Calculated properties

Sb2SI [R-3m] | r2SCAN with spin-orbit coupling | E_inv (r2SCAN, negative for inverted bands): -0.31 eV
tetragonal Sr₂PtBi [I4/mmm] | r2SCAN with spin-orbit coupling | E_inv (r2SCAN, negative for inverted bands): 0.40 eV
rhombohedral La₂RhAs [R3̄m] | r2SCAN with spin-orbit coupling | E_inv (r2SCAN, negative for inverted bands): 0.18 eV
trigonal TeSe₂ [P3̄m1] | r2SCAN with spin-orbit coupling | E_inv (r2SCAN, negative for inverted bands): 0.02 eV
rhombohedral bismuth triselenide [R3̄m] | r2SCAN with spin-orbit coupling | E_inv (r2SCAN, negative for inverted bands): 0.05 eV
tetragonal MgAu₂SnS₄ [I4̄2m] | r2SCAN with spin-orbit coupling | E_inv (r2SCAN, negative for inverted bands): -0.12 eV
hexagonal SnTe (tin monotelluride) [P6₃/mmc] | r2SCAN with spin-orbit coupling | E_inv (r2SCAN, negative for inverted bands): -0.73 eV
orthorhombic BiBr (bismuth(I) bromide) [Pnma] | r2SCAN with spin-orbit coupling | E_inv (r2SCAN, negative for inverted bands): -0.36 eV
tetragonal BaCaBi [I4/mmm] | r2SCAN with spin-orbit coupling | E_inv (r2SCAN, negative for inverted bands): 0.29 eV
PbP [P-3m1] | r2SCAN with spin-orbit coupling | E_inv (r2SCAN, negative for inverted bands): 0.44 eV
rhombohedral Bi₂HgTe₄ [R3̄m] | r2SCAN with spin-orbit coupling | E_inv (r2SCAN, negative for inverted bands): -0.07 eV
Li2PdAt6 [P-31m] | r2SCAN with spin-orbit coupling | E_inv (r2SCAN, negative for inverted bands): -0.45 eV
PbBi2Se4 [R-3m] | r2SCAN with spin-orbit coupling | E_inv (r2SCAN, negative for inverted bands): 0.11 eV
tetragonal Ba₂Pb [P4/nmm] | r2SCAN with spin-orbit coupling | E_inv (r2SCAN, negative for inverted bands): -0.27 eV
tetragonal Hf₂Ir₂GeTe [P4̄m2] | r2SCAN with spin-orbit coupling | E_inv (r2SCAN, negative for inverted bands): 0.17 eV
GeAsSe [R-3m] | r2SCAN with spin-orbit coupling | E_inv (r2SCAN, negative for inverted bands): -0.52 eV
cubic Mg₂Pb (dimagnesium plumbide) [Fm3̄m] | r2SCAN with spin-orbit coupling | E_inv (r2SCAN, negative for inverted bands): 0.22 eV
Lu2GeI2 [R-3m] | r2SCAN with spin-orbit coupling | E_inv (r2SCAN, negative for inverted bands): 0.85 eV
Ag2Se [P63/mmc] | r2SCAN with spin-orbit coupling | E_inv (r2SCAN, negative for inverted bands): -1.43 eV
rhombohedral Ba₂Au₂Te [R3̄m] | r2SCAN with spin-orbit coupling | E_inv (r2SCAN, negative for inverted bands): 0.23 eV
orthorhombic Ca₂AuN [Cmcm] | r2SCAN with spin-orbit coupling | E_inv (r2SCAN, negative for inverted bands): 1.47 eV
tetragonal ordered Hg₀.₅Zn₀.₅Po [I4̄2d] | r2SCAN with spin-orbit coupling | E_inv (r2SCAN, negative for inverted bands): -1.53 eV
rhombohedral TlScSe₂ [R3̄m] | r2SCAN with spin-orbit coupling | E_inv (r2SCAN, negative for inverted bands): 1.31 eV
hexagonal KSrBi [P6₃/mmc] | r2SCAN with spin-orbit coupling | E_inv (r2SCAN, negative for inverted bands): 0.13 eV